PtYGe (space group P-6m2) by DFT-r2SCAN → ρλ product along the least favorable axis 21.8 ×10⁻¹⁶ Ω m²